Computed values

beta-Si$_3$N$_4$, boron incorporated on the silicon sublattice complexed with phosphorus incorporated on the silicon sublattice, charge +1, spin 1/2, about C1 symmetry, nucleus: N with 3 Si at 1.74 Å, 2.83 Å from the atom with the most spin / r2SCAN on HSE06 geometries / quadrupolar coupling constant C$_Q$ for nitrogen-14 -1.40 MHz / net spin within the atom's Voronoi cell 0.095 electrons